Simulation summary

monoclinic Ta2O5(100)/rhombohedral MgPdF6(01-12) was studied in r2SCAN+rVV10 with HSE06 band edges, where its hole barrier from Ta2O5 into MgPdF6 equals 2.11 eV and its electron barrier from MgPdF6 into Ta2O5 equals 2.56 eV.
Within r2SCAN+rVV10, F-43m CdS(100) on I-42d MgGeAs2(001) (remark: not checked against measurements) is found to have a hole barrier from CdS into MgGeAs2 of -0.78 eV and an electron barrier from MgGeAs2 into CdS of -0.48 eV.
Within r2SCAN+rVV10 with HSE06 band edges, orthorhombic Ag2BaSnS4(001)/cubic HoAuSn(110) (remark: 4f levels left out) is found to have a hole barrier from Ag2BaSnS4 into HoAuSn of -0.77 eV and an electron barrier from HoAuSn into Ag2BaSnS4 of 0.51 eV.
Within r2SCAN+rVV10, tetragonal CuAlS2(110)/tetragonal CuGaS2(110) is found to have a hole barrier from CuAlS2 into CuGaS2 of -0.20 eV.
Within r2SCAN+rVV10 with HSE06 band edges, I-42d ZnSnP2(100) on I41/a BaWO4(001) is found to have a hole barrier from ZnSnP2 into BaWO4 of 2.47 eV and an electron barrier from BaWO4 into ZnSnP2 of -2.03 eV.
Within r2SCAN+rVV10 with HSE06 band edges, F-43m NbRuSb(110) on F-43m BeSe(110) is found to have a hole barrier from NbRuSb into BeSe of 1.13 eV and an electron barrier from BeSe into NbRuSb of -1.22 eV.
orthorhombic MgTi2O5(110)/orthorhombic GeAsSe(001) was studied in r2SCAN+rVV10 with HSE06 band edges, where its hole barrier from MgTi2O5 into GeAsSe equals -1.43 eV and its electron barrier from GeAsSe into MgTi2O5 equals 0.74 eV.
cubic Ge(110)/orthorhombic BaCu4S3(011) was studied in r2SCAN+rVV10 with HSE06 band edges, where its hole barrier from Ge into BaCu4S3 equals 0.95 eV and its electron barrier from BaCu4S3 into Ge equals 0.76 eV.
P3121 GeO2(10-10) on P-6c2 BaTiSi3O9(11-20) was studied in r2SCAN+rVV10 with HSE06 band edges, where its hole barrier from GeO2 into BaTiSi3O9 equals -0.52 eV and its electron barrier from BaTiSi3O9 into GeO2 equals -0.16 eV.
F-43m ZnSe(110) on P42/mnm SnO2(100) was studied in r2SCAN+rVV10 with HSE06 band edges, where its hole barrier from ZnSe into SnO2 equals 2.65 eV and its electron barrier from SnO2 into ZnSe equals 2.14 eV.
R3m GeTe(11-20) on F-43m ZnS(110) was studied in r2SCAN+rVV10 with HSE06 band edges, where its hole barrier from GeTe into ZnS equals 1.72 eV and its electron barrier from ZnS into GeTe equals -0.98 eV.
Within r2SCAN+rVV10 with HSE06 band edges, cubic GeTe(110)/tetragonal Ba3SiO5(112) is found to have a hole barrier from GeTe into Ba3SiO5 of 0.79 eV and an electron barrier from Ba3SiO5 into GeTe of -3.87 eV.
Within r2SCAN+rVV10 with HSE06 band edges, orthorhombic TiP2S6(100)/orthorhombic ZnGeN2(010) is found to have a hole barrier from TiP2S6 into ZnGeN2 of -0.34 eV and an electron barrier from ZnGeN2 into TiP2S6 of -1.28 eV.
orthorhombic Sr2Si(100)/monoclinic Ta2O5(111) was studied in r2SCAN+rVV10 with HSE06 band edges, where its hole barrier from Sr2Si into Ta2O5 equals 4.00 eV and its electron barrier from Ta2O5 into Sr2Si equals 0.11 eV.
Within r2SCAN+rVV10 with HSE06 band edges, F-43m BN(100) on I-42d MgGeAs2(001) is found to have a hole barrier from BN into MgGeAs2 of -1.80 eV and an electron barrier from MgGeAs2 into BN of 2.48 eV.
Within r2SCAN+rVV10 with HSE06 band edges, cubic CaS(100)/cubic InAs(100) is found to have a hole barrier from CaS into InAs of -1.42 eV and an electron barrier from InAs into CaS of 1.68 eV.